{"compound": "Cu(111) (clean surface)", "system": "ordered monolayer of the thiol C12H26S (R-SH → RS* + ½ H2, R = dodecyl), 1-molecule cell, 4.55 molecules/nm²", "method": "BEEF-vdW on rev-vdW-DF2 geometries", "remark": "not checked against measurements", "work function of the uncoated surface [eV]": 4.98}